Computed values

Crystal, Space group, Case, Method, Remark, Result
Cs3Li2Br5, "Cm, #8", "I(Br) (3-fold site), 1/15 substitution", LC-ωPBE, -, calculated widest gap near the Fermi level 9.975 eV; calculated gap between filled and empty levels 9.975 eV
Ba3Sr2Al5Sn, "P-6m2, #187", "neutral Ba(Sr), 33-atom cell, μ_i = μ_i(pure element)", SevenNet-0 (machine-learned potential), -, formation energy -0.04 eV
delafossite silver aluminate, "R-3m, #166", "Ga(Al), 1/7 substitution", vdW-DF2, doubtful: it includes the strain energy of another functional's geometry, substitution energy 3.75 eV
SrYAuSe3, "P21/m, #11", -, PBEsol, -, calculated smallest direct gap 0.287 eV
VMo8, I4/mmm, "(100) surface, 9.3 Å film", HSE06, -, density of states within about 0.2 eV of the Fermi level 0.637 states/eV per atom
CrMn2Si, "Fm-3m, #225", "(110) surface plane, 7.8 Å thick film", r2SCAN, doubtful, density of states within about 0.2 eV of the Fermi level 0.567 states/eV per atom; spin polarisation near the Fermi level -31.72 %; largest spin moment on one atom 2.948 μB
La4Se7S, "P1, #1", -, HSE06, -, mean distance from S to its nearest neighbour 2.941 Å
K2SrThS4, "P2/m, #10", "neutral V(K) (site 2 of 2), 48-atom cell, μ_i = μ_i(pure element)", SevenNet-0 (machine-learned potential), -, formation energy 2.53 eV
Ca3Zn2Ge4, "C2/m, #12", -, optB88-vdW, doubtful: it includes the strain energy of another functional's geometry, formation energy -0.50 eV/atom
Mg5Rh6Bi, "Cmmm, #65", -, PET-OMAD-S (machine-learned potential), -, bulk modulus 128 GPa
Au2InSn, "R3m, #160", "(11-20) surface plane, 4.0 Å thick film", PBEsol, -, mean distance to the nearest neighbour 2.724 Å; distance between the film's outermost nuclei 3.169 Å; shortest distance between two atoms 2.700 Å
Mg2Pb3S3Se2, "R3m, #160", -, AM05, -, hole mass (harmonic mean over directions) 0.244 m_e
Ti5Te4, "I4/m, #87", "Cu(Ti) (12-fold site), 1/15 substitution", PBEsol, -, substitution energy 1.08 eV
NaZr2AsTe2, "R-3m, #166", "Hf(Zr), 1/8 substitution", PBEsol, -, density of states within about 0.4 eV of the Fermi level 0.301 states/eV per atom
RhSn2, -, "(101)-oriented slab, thickness ≈ 11 Å, Ge substituted for the outermost Sn", HSE06, -, calculated band gap 0.00 eV
DyCuSn, "P63mc, #186", "(11-20) surface plane, 4.5 Å thick film", PBEsol, -, mean distance to the nearest neighbour 2.648 Å; distance between the film's outermost nuclei 2.480 Å; shortest distance between two atoms 2.640 Å
HfRhP, "P31m, #157", -, HSE06, -, density of states within about 0.4 eV of the Fermi level 0.322 states/eV per atom
LiAlSe2, I-42d, "(110) surface, 8.3 Å film", LAK, -, electron affinity 2.93 eV
La2Cu2O5, Pbam, "Co substituting for Cu, 1 in 8", r2SCAN+rVV10, -, density of states within about 0.4 eV of the Fermi level 0.074 states/eV per atom; spin polarisation near the Fermi level -5.92 %; net spin moment of the cell 2 μB; largest spin moment on one atom 2.263 μB
Ta2W3S5Se5, "Cm, #8", "neutral W(i), 30-atom cell, μ_i = μ_i(pure element)", r2SCAN+D3(BJ)-ATM, -, formation energy 1.62 eV
TaTe2, -, "V substituting for Ta in a sheet, 1 in 12", HSE06, "doubtful: the cells may be in different spin or electronic states, so their differences needn't come from the stated change", substitution energy -1.31 eV
Ta3WCu4Al4, "Cm, #8", "neutral V(Ta) (next to 7 Al, 5 Cu and 4 Ta), 36-atom cell, μ_i = μ_i(pure element)", PBEsol, -, formation energy 3.35 eV
YV2Pd9, P4/mmm, -, PBEsol+DMFT, -, largest lasting moment of a d shell in the paramagnet 1.625 μB; largest instantaneous moment of a d shell 2.403 μB
Ga3N2P, "Imm2, #44", "(100) surface plane, 8.5 Å thick film", LDA, -, ionization potential 5.62 eV